Computed values

Formula & Case & Theory & Remark & Result \\
\hline
HCOOH* → COOH* + H* on acac-precovered Ir(111) (1.9 acac/nm²) & 1.61 nm² cell, acac: acetylacetonate & harmonic transition-state theory on optB88-vdW//rev-vdW-DF2 & the same calculation in rev-vdW-DF2 missed its lab check on clean surfaces' barriers & base-10 logarithm of the forward reaction rate constant in s⁻¹ at 200 °C 6.1; base-10 logarithm of the forward reaction rate constant in s⁻¹ at 300 °C 7.0; base-10 logarithm of the forward reaction rate constant in s⁻¹ at 400 °C 7.6; lg(k_rev/s⁻¹) at 300 °C, site-normalised, unit coverages 0.5 \\
CH3NCCH* dissociating to CH2NCCH* + H* on Al/Cu-terminated θ-CuAl2(101) & - & harmonic transition-state theory on r2SCAN+rVV10//rev-vdW-DF2 & the same calculation in rev-vdW-DF2 missed its lab check on barriers & base-10 logarithm of the forward reaction rate constant in s⁻¹ at 200 °C 0.7; base-10 logarithm of the forward reaction rate constant in s⁻¹ at 300 °C 2.8; base-10 logarithm of the forward reaction rate constant in s⁻¹ at 400 °C 4.4; lg(k_rev/s⁻¹) at 300 °C, site-normalised, unit coverages 6.2 \\
reaction Ru(cod)(CO)3* → Ru(CO)3* + cod* on Ru(0001) precovered with 1.3 cod per nm² & 1.59 nm² cell, cod: 1,5-cyclooctadiene & harmonic transition-state theory on rev-vdW-DF2 & this method missed its lab check on clean surfaces' barriers; an adsorbed state may be short-lived; only an estimate, as no saddle converged; may be too fast, as any rise to the separated fragments isn't counted & base-10 logarithm of the forward reaction rate constant in s⁻¹ at 200 °C -14.1; base-10 logarithm of the forward reaction rate constant in s⁻¹ at 300 °C -8.8; base-10 logarithm of the forward reaction rate constant in s⁻¹ at 400 °C -5.1 \\
reaction ZrCpCl3* + Al* → ZrCpCl2* + AlCl* on Al-terminated D023-ZrAl3(110) & - & harmonic transition-state theory on rev-vdW-DF2 & this method missed its lab check on barriers & log10 of the forward rate constant in s⁻¹ at 200 °C, per site at unit coverages 6.6; log10 of the forward rate constant in s⁻¹ at 300 °C, per site at unit coverages 7.7; log10 of the forward rate constant in s⁻¹ at 400 °C, per site at unit coverages 8.5; lg(k_rev/s⁻¹) at 300 °C, site-normalised, unit coverages 5.7 \\
acetylacetonate ligand transfer to the Al/Ru-terminated RuAl(110) surface (AlH(acac)* → AlH* + acac*) & acac: acetylacetonate & harmonic transition-state theory on r2SCAN+rVV10//rev-vdW-DF2 & the same calculation in rev-vdW-DF2 missed its lab check on barriers; DFT didn't follow the whole path; the slab's lower magnetic state isn't used & base-10 logarithm of the forward reaction rate constant in s⁻¹ at 200 °C -5.3; base-10 logarithm of the forward reaction rate constant in s⁻¹ at 300 °C -2.4; base-10 logarithm of the forward reaction rate constant in s⁻¹ at 400 °C -0.3; lg(k_rev/s⁻¹) at 300 °C, site-normalised, unit coverages 6.8 \\
the reaction WO2Cl2* → WOCl2* + O* on Si-terminated tetragonal WSi2(112) precovered with 4.0 N(CH3)2 per nm² & 1.24 nm² cell & harmonic transition-state theory on r2SCAN+rVV10//rev-vdW-DF2 & the same calculation in rev-vdW-DF2 missed its lab check on clean surfaces' barriers; the surface itself rearranges; the layer rearranges into a higher form than its reference, and a lower one may exist; may be too fast, as any rise to the separated fragments isn't counted & base-10 logarithm of the forward reaction rate constant in s⁻¹ at 200 °C 1.8; base-10 logarithm of the forward reaction rate constant in s⁻¹ at 300 °C 3.7; base-10 logarithm of the forward reaction rate constant in s⁻¹ at 400 °C 5.1 \\
dissociation of adsorbed N2H4 into adsorbed NH2NH and H on I-precovered Mo(321) (6.3 I atoms per nm²) & 1.11 nm² cell & harmonic transition-state theory on optB88-vdW//rev-vdW-DF2 & the same calculation in rev-vdW-DF2 missed its lab check on clean surfaces' barriers; the barrier may be too high, as the path starts above the reactants' lowest state & base-10 logarithm of the forward reaction rate constant in s⁻¹ at 200 °C 6.0; base-10 logarithm of the forward reaction rate constant in s⁻¹ at 300 °C 7.2; base-10 logarithm of the forward reaction rate constant in s⁻¹ at 400 °C 8.1; lg(k_rev/s⁻¹) at 300 °C, site-normalised, unit coverages 0.7 \\
the reaction CH3CH(CH3)OH* → CH3CH(CH2)OH* + H* on Rh(111) precovered with 1.9 (MeCp) per nm² & 1.57 nm² cell & harmonic transition-state theory on optB88-vdW//rev-vdW-DF2 & the same calculation in rev-vdW-DF2 missed its lab check on clean surfaces' barriers; may be too fast, as any rise to the separated fragments isn't counted & base-10 logarithm of the forward reaction rate constant in s⁻¹ at 200 °C 4.8; base-10 logarithm of the forward reaction rate constant in s⁻¹ at 300 °C 6.1; base-10 logarithm of the forward reaction rate constant in s⁻¹ at 400 °C 7.0 \\